optB88-vdW//rev-vdW-DF2 gives the loss of one H atom from adsorbed Ru(CH₂CHCHCH₂)(CO)₃ to the Ru(0001) surface, leaving Ru(CH₂CHCHCH)(CO)₃* and H*, at a hydrogen precoverage of 10.1 atoms per nm² (1.59 nm² surface supercell) (remark: the same calculation in rev-vdW-DF2 missed its lab check on clean surfaces' barriers; the search may have missed a lower arrangement of the layer) an energy of the transition state relative to the gas-phase reactant of -2.59 eV and an energy of the transition state less that on the clean surface, both relative to the gas of 1.07 eV.
r2SCAN+rVV10//rev-vdW-DF2 predicts that H loss from adsorbed CH₃CH(CH₃)OH to give CH₃CH(CH₂)OH* and H* on Rh(111) after preadsorption of 1.9 C5H5 per nm² (1.57 nm² surface supercell) (remark: the same calculation in rev-vdW-DF2 missed its lab check on clean surfaces' barriers; any barrier to entering the layer is left out; the slab's lower magnetic state isn't used) has an energy of the transition state relative to the gas-phase reactant of -0.21 eV.